Crystal; Method; Remark; Result
MoTeSe on Mo0.25W0.75Se2; HSE06 with r²SCAN's spin-orbit shift; -; "calculated band gap Eg of the bottom layer 1.741 eV; calculated band gap Eg of the top layer 1.592 eV"
Al (110) (Fm-3m) on an Ag2O (110) (Pn-3m) substrate; r²SCAN+rVV10; -; "minimum distance across the interface d_min 1.80 Å; interface dipole (ID) 0.08 eV"
In0.125Ga0.875P/GaAs heterostructure on a (001) GaAs substrate; HSE06 + SOC; -; "ΔEc (second layer relative to the first layer) -0.131 eV; ΔEv (first layer relative to the second layer) -0.311 eV; calculated band gap Eg of the first layer 1.747 eV; calculated band gap Eg of the second layer 1.304 eV"
P6/mmm La10Si8O3(10-10) on Im-3m K(110); r²SCAN+rVV10; -; "interfacial work of separation 0.71 J/m²; minimum distance across the interface d_min 3.41 Å; Φ(film) − Φ(substrate) 0.59 eV"
Si (001)–NiSi2 interface, with F segregated at the interface; r²SCAN with HSE06 band edges; this method failed its lab check; "n-SBH 0.38 eV; p-SBH 0.74 eV"
NiAs (10-10) (P63/mmc) on a Ba3MgNb2O9 (11-20) (P-3m1) substrate; r²SCAN+rVV10; this method failed a lab check: work of separation; interfacial work of separation 0.64 J/m²
Hg0.6875Zn0.3125Se0.75Te0.25/CdS0.625Te0.375 heterostructure on a (001) GaSb substrate; HSE06 + SOC; -; "ΔEc (second layer relative to the first layer) 0.794 eV; ΔEv (first layer relative to the second layer) 0.274 eV; calculated band gap Eg of the first layer 0.230 eV; calculated band gap Eg of the second layer 1.297 eV"
4H-SiC (000-1)–ScNi2Ga interface; r²SCAN with HSE06 band edges; this method failed its lab check; "n-SBH 1.13 eV; p-SBH 2.01 eV"
Si (111)–PtIn2 interface; r²SCAN with HSE06 band edges; this method failed its lab check; "n-SBH 0.82 eV; p-SBH 0.30 eV"
TiN (001) coating on NaF (110); r²SCAN+rVV10 with HSE06 band edges; -; n-SBH 1.61 eV
YOF (0001) (R-3m)/RbN3 (100) (I4/mcm) interface; r²SCAN+rVV10 with HSE06 band edges; -; "ΔEv (film relative to the substrate) -1.11 eV; ΔEc (film relative to the substrate) -0.01 eV"
NiSi on Si(110), with segregated Zr; r²SCAN with HSE06 band edges; this method failed its lab check; "n-SBH 0.42 eV; p-SBH 0.70 eV"
Ba2OTe (001) (P4/nmm) contacted by C (0001) (P63/mmc); r²SCAN+rVV10 with HSE06 band edges; this method failed a lab check: a barrier's change between two metals on one substrate; "n-SBH 2.17 eV; p-SBH 0.25 eV"
AlGaSb2 (110)–YCu2 interface; r2SCAN meta-GGA; -; interface energy -0.60 J/m²
In2AsP (001)–PdCu interface; r²SCAN with HSE06 band edges; this method failed its lab check; "n-SBH -0.08 eV; p-SBH 0.84 eV"
I-42d CuGaTe2(103) on I-42d AgInS2(103); r²SCAN+rVV10; not checked against measurements; "ΔEv (film relative to the substrate) 0.99 eV; ΔEc (film relative to the substrate) 0.81 eV"
ScPd on 6H-SiC(000-1); r²SCAN with HSE06 band edges; this method failed its lab check; "n-SBH 1.64 eV; p-SBH 1.27 eV"
Re (0001) coating on MgTiO3 (0001); r²SCAN+rVV10; -; interface distance d_int 2.30 Å
single-layer BiOBr/TiSe2 interface; r²SCAN+rVV10; -; "Wad (unrelaxed) 0.224 J/m²; vertical distance between the monolayer and the surface 3.408 Å; contact work function 5.445 eV; VL shift on addition of the two-dimensional layer -0.085 eV"
Si (001)–Ca5Si3 interface, with Se segregated at the interface; r2SCAN meta-GGA; -; interface energy -0.47 J/m²
PtSeTe on SnS2; r²SCAN+rVV10 with HSE06 band edges; unreliable, as it has next to no gap; ΔEc (top layer relative to the bottom layer) 0.949 eV
Fe (110) (Im-3m) on an Y3TaO7 (110) (C2221) substrate; r²SCAN+rVV10; this method failed a lab check: work of separation; interfacial work of separation 1.78 J/m²
GaN covered by a-Ta0.9Al0.1O2.06N0.23; r²SCAN with hybrid band edges; "a learned potential made the glass; this method failed a lab check: barrier for electrons"; ΔEc (insulator relative to the semiconductor) 1.093 eV
SnS2 (0001) (P-3m1) on a BaTiF6 (11-20) (R-3m) substrate; r²SCAN+rVV10; -; "interfacial work of separation 0.19 J/m²; minimum distance across the interface d_min 2.91 Å; interface dipole (ID) -0.08 eV"